formula	space group	system	method	remark	result	experiment
MgSe	P3121	-	GAM	-	calculated band gap 1.91 eV	MgSe (zincblende, F-43m): band gap = 4.0 eV
CdBa2P2	Cmc21	(110) slab, 12.9 Å slab	BLYP	doubtful: it includes the strain energy of another functional's geometry	surface energy 0.67 J/m2	-
SrAg2Te2	P-3m1	(11-20) surface, 11.6 Å film	HISS	doubtful: it includes the strain energy of another functional's geometry	surface energy 0.39 J/m2	-
Pb4MgS2Se3	Cm	bismuth incorporated on the lead sublattice (Bi(Pb)) (site 4 of 4), on 1 of 12 sublattice sites	PET-OMAD-S (machine-learned potential)	-	substitution energy 0.55 eV	-
Mn5Si3-type Zr5Si3	P63/mcm	indium incorporated on the silicon sublattice (In(Si)), on 1 of 12 sublattice sites	DFT-PBEsol	-	density of states within about 0.4 eV of the Fermi level 0.533 states/eV per atom	-
InZn2Sb2	P-3m1	(11-20) slab, 8.6 Å slab	DFT-r2SCAN	-	density of states within about 0.2 eV of the Fermi level 0.349 states/eV per atom	-
PdNi7	P4/mmm	Pt substituting for Ni (site 3 of 4), 14.3% Pt	PBEsol+DMFT	-	largest lasting moment of a d shell in the paramagnet 0.441 μB; largest instantaneous moment of a d shell 1.056 μB	-
AlAgMg2Te4	I-42m	titanium incorporated on the aluminum sublattice (Ti(Al)), on 1 of 5 sublattice sites	DFT (LDA)	-	net spin moment of the cell 0.999 μB; largest spin moment on one atom 0.884 μB	-
Ir2Y5O12	C2/m	-	DFT-r2SCAN	-	magnetic moment 0.16 μB/atom	-
CaZnP	C2/m	-	N12	-	transverse speed of sound in a polycrystal 2.978 km/s; elastic Debye temperature 363.6 K	-
PtRhWV	Pmmm	copper incorporated on the platinum sublattice (Cu(Pt)), on 1 of 8 sublattice sites	rVV10	doubtful: it includes the strain energy of another functional's geometry	substitution energy 1.42 eV	-
Pb3Sn3S2Se4	P-3m1	Bi substituting for Sn (site 1 of 2), 1 in 12	DFT-HSE06	-	calculated widest gap near the Fermi level 0.262 eV; calculated gap between filled and empty levels 0.000 eV	-
SrRuO3	R-3c	-	PBEsol+DMFT	-	largest lasting moment of a d shell in the paramagnet 1.196 μB; largest instantaneous moment of a d shell 1.849 μB	-
HfCu2	P6/mmm	(11-20) surface, 8.4 Å film	DFT-PBEsol	-	surface energy 2.24 J/m2	-
BaMgAu2Al2	P-3m1	La substituting for Ba, 1 in 9	r2SCAN+SOC	-	density of states within about 0.4 eV of the Fermi level 0.410 states/eV per atom	-
B11 AuTi	-	molybdenum incorporated on the titanium sublattice (Mo(Ti)), on 1 of 16 sublattice sites	PET-MAD-S 1.6 (machine-learned potential)	-	substitution energy 1.27 eV	-
AgCl	R3m	selenium incorporated on the chlorine sublattice (Se(Cl)) (site 2 of 4), on 1 of 16 sublattice sites	DFT-r2SCAN	-	substitution energy 1.61 eV	-
ZrCu2Na2S4	C2/m	(010) slab, 3.7 Å slab	DFT-PBEsol	-	ionization potential 5.01 eV	-
FeIr2Pt	I-4m2	(100) surface, 5.7 Å film	HISS	doubtful: it includes the strain energy of another functional's geometry	surface energy 2.69 J/m2	-
ordered Mg0.25Cd0.75S0.5Se0.5	Amm2	phosphorus incorporated on the selenium sublattice (P(Se)), on 1 of 8 sublattice sites	DFT-r2SCAN	-	lattice constant a 4.154 Å; lattice constant b 8.397 Å; lattice constant c 12.02 Å; mean distance from the doped site to its 4 nearest neighbours 2.518 Å; change in volume per atom -0.650 %	-
AlGa4In	C2/m	(010) slab, 9.6 Å slab	DFT (LDA)	-	work function 4.43 eV	-
Sn3GeSi10	Cm	neutral H interstitial, 42-atom cell, from the pure elements	PET-MAD-S 1.6 (machine-learned potential)	-	formation energy 1.06 eV	-
Zn2AgMg5	I4/mcm	-	PET-OMat-S (machine-learned potential)	-	elastic constant C44 25.16 GPa; Poisson's ratio (Hill average) 0.300	-
ordered In0.375Ga0.125Al0.5P	P3m1	-	DFT-r2SCAN	-	lattice constant a 3.972 Å; lattice constant c 26.22 Å	-